First-principles data

According to r²SCAN, InAlPSb in P21/m has a shortest distance from Al to its first shell of neighbours of 2.388 Å and a longest distance from Al to its first shell of neighbours of 2.536 Å.